DFT results

When a (021) slab of CaPd3O6 (space group Cmmm) is calculated with DFT (r2SCAN), the IP is 5.47 eV.
We ran r2SCAN+rVV10 on cinnabar HgTe (space group P3_121) and found that its heat of formation is -0.15 eV per atom. Measurements on HgTe (F-43m) find a formation enthalpy of -7.6 kcal/mol (298 K).
We ran r2SCAN+U on AgNiVO4 (space group Pnma) and found that its heat of formation is -1.60 eV per atom.
We ran r2SCAN+rVV10 on Cs4ZnBeSn2Te8 (space group Cc) and found that its mean atomic volume is 39.8 Å³ per atom.
When ordered Ge0.75Si0.25S2 (space group Cc) is calculated with DD-RSH-CAM with spin-orbit coupling, the calculated band gap is 3.45 eV.
When Cs2PbSi (space group I4_1/a) is calculated with DD-r2SCANH with spin-orbit coupling, the Eg^dir − Eg (DD-r2SCANH) is 0.04 eV.
When Cu3As (space group Pmmn) is calculated with DFT (r2SCAN), the mass per unit volume is 8.60 g cm⁻³, the cohesive energy Ec is 3.58 eV per atom and the electronic DOS g(EF) is 0.189 per eV per atom. In experiments on Cu3As (domeykite, I-43d), the density is 7.81 g/cm³.
When BaNi3P7 (space group Imm2) is calculated with DFT (r2SCAN), the frequency of the highest optical mode at q = 0 neglecting LO–TO splitting is 491 1/cm, the lowest optical phonon frequency is 44 1/cm and the in-phase vibration frequency of Ba and its periodic replicas is 49 1/cm.
We ran DFT (r2SCAN) on RbBaBi (space group P4/nmm) and found that its calculated direct band gap is 0.85 eV.
When KTa2RuSe3 (space group P21/m) is calculated with vdW-DF3-opt2, the calculated band gap is 0.00 eV.
We ran DFT (r2SCAN) on the (001) surface of Sc3C4 (space group P4/m) and found that its specific surface energy is 1.54 J m⁻².
We ran r2SCAN+rVV10 on ErGa (space group Cmcm) and found that its highest plasma frequency ωp in any direction is 3.93 eV and its maximum-to-median ratio of the three principal plasma frequencies is 1.1.
We ran DFT (r2SCAN) on Zr6PtPb (space group F4_132) and found that its heat of formation is -0.46 eV per atom.
We ran r2SCAN+rVV10 on Ba3AlSb3 (space group Cmce) and found that its κ_lat along the a axis at 300 K from the phonon Boltzmann equation in r2SCAN is 1.05 W m-1 K-1, its κ_lat,b (300 K, BTE, r2SCAN) is 1.25 W m-1 K-1, its c-axis κ_lat at 300 K from first-principles Boltzmann transport (r²SCAN) is 1.24 W m-1 K-1, its phonon mean-free-path at a normalised accumulated thermal conductivity of 0.5 at 300 K (Peierls–Boltzmann equation, r²SCAN) is 24.2 nm, its isotopically pure average lattice thermal conductivity at 300 K (r2SCAN, BTE) is 1.18 W m-1 K-1 and its 4-phonon to total scattering rate ratio for heat-carrying modes (phonon BTE, r2SCAN, 300 K) is 6.8 %.
We ran r2SCANh on BeTiO3 (space group R-3) and found that its ε∞ is 4.32, its lowest optical phonon frequency at Γ is 188 1/cm and its highest phonon frequency at Γ with the non-analytical term correction is 996 1/cm.
We ran r2SCAN+rVV10 on Cs2MgHg2Te4 (space group C2/c) and found that its mean atomic volume is 37.8 Å³ per atom.
When Sc3Ru4Sn (space group Im-3m) is calculated with Meep, on r2SCAN, the wire-grid extinction ratio (ER) at λ = 365 nm is 59.8 dB and the transmission of the wire grid at 365 nm is 59 %.
When Al4SnGeTe2 (space group I-42m) is calculated with r2SCAN+rVV10, the mean atomic volume is 28.2 Å³ per atom.
When ordered Ge0.9Si0.1 (space group Cmcm) is calculated with DFT (r2SCAN), the heat of formation is 0.04 eV per atom.
When BaYbHf2O6 (space group Pmn21) (temperature: 300, mass of: Yb, mass: 40.0) is calculated with Boltzmann equation in r2SCAN, with Yb's mass set to 40, the wave-like tunneling fraction of the lattice thermal conductivity at 300 K from the Boltzmann transport equation in r2SCAN with the mass of one element altered is 12.55 %, the Γ_4ph/Γ_total of heat-carrying phonons at 300 K (r2SCAN, BTE, mass of one element changed) is 4.6 %, the Λ50 at 300 K (phonon BTE, r2SCAN, mass of one element changed) is 28.9 nm, the lattice thermal conductivity along the a axis at 300 K from the Boltzmann transport equation in r2SCAN with the atomic mass of one element changed is 3.93 W m-1 K-1, the κL along b at 300 K (r2SCAN, phonon BTE, modified mass for one element) is 3.87 W m-1 K-1 and the κL along c at 300 K (r2SCAN BTE, mass of one atomic species changed) is 4.14 W m-1 K-1.
When CdTe3 (space group Cc) is calculated with r2SCAN+rVV10, the shear modulus μ is 15 GPa and the Young's modulus is 37 GPa.
We ran DFT (r2SCAN) on In4S3 (space group P2/m) and found that its mean atomic volume is 27.3 Å³ per atom.
When Bi2FeCrO6 (space group R3) (wavelength: 193) is calculated with HSE06 with independent particles, at long wavelengths, the independent-particle refractive index n(λ → ∞) from the HSE06 band structure is 2.41 and the Δn(ω→0) (IPA on HSE06 bands) is 0.067.
We ran Eliashberg theory (on r2SCAN's linear response, with PBEsol's spin-orbit correction) on Sr4HgSi (space group P2_1/m) (spin-orbit: if heavy) and found that its r2SCAN-based isotropic Migdal–Eliashberg critical temperature corrected for spin-orbit interaction where applicable is 0.0 K, its superconducting transition temperature from anisotropic Eliashberg theory in r2SCAN, including any correction for spin-orbit coupling is 0.0 K, its r2SCAN e-ph coupling parameter λ (incl. SOC correction, if any) is 0.30, its r2SCAN logarithmically averaged phonon energy ħω_log, with the spin-orbit coupling correction if any is 6.6 meV, its Sommerfeld constant from r2SCAN with any spin-orbit coupling correction included is 8.65 mJ/(mol K²) and its λep⟨(ħω)²⟩ is 27 meV².
When BaNiO3 (space group Pnma) is calculated with r2SCAN+U, the mass per unit volume is 6.12 g cm⁻³ and the formation energy with respect to competing phases is -69 meV/atom.
We ran r2SCAN+U on 2H-CuScO2 (space group P6_3/mmc) and found that its heat of formation is -2.68 eV per atom.
When NiSc2RuTe2 (space group I-42d) is calculated with r2SCAN with the gap of HSE06, with independent particles, the film extinction coefficient at 365 nm is 2.19 and the film RI at 365 nm is 3.69.
We ran r2SCAN+rVV10 on the (103) surface of Mg2TeS (space group I-42d) and found that its specific surface energy is 0.67 J m⁻².
When SrZnSbI (space group P-3m1) is calculated with DFT (r2SCAN), the shear modulus μ is 9 GPa and the Young's modulus is 24 GPa.
We ran DFT (r2SCAN) on Sc4Be3Si5 (space group P-6m2) and found that its calculated band gap is 0.00 eV.
We ran DFT (r2SCAN) on FeCo4Ni3 (space group R-3m) and found that its maximum on-site magnetic moment is 3.04 μ_B, its magnetization is 1.66 T, its absolute DOS spin polarization at EF is 72 % and its ferromagnetic stabilization energy relative to the lowest competing magnetic order is 112 meV per magnetic atom.
When the (10-1) surface of Zr2OsPtSb2 (space group P21/m) is calculated with DFT (r2SCAN), the work function is 3.82 eV.